Computed values

Compound & Symmetry & Case & Method & Largest displacement of a host atom [Å] \\
\hline
Ag$_7$Cu & #225 & neutral interstitial N (N$_{i}$), 32-atom supercell & r²SCAN & 0.384 \\
Ba$_2$AuCu & #38 & neutral Au monovacancy (V$_{Au}$), 24-atom supercell & r²SCAN & 0.275 \\